DFT results

gaseous GeH2(NH2)⁺, singlet, cation of: amidodihydridogermanium by ωB97X-D3(BJ) => center–ligand internuclear distance R(Ge–H) 1.511 Å, Ge–N interatomic distance 1.731 Å, H–Ge–H valence angle 126 degrees, H–Ge–N interatomic angle 117 degrees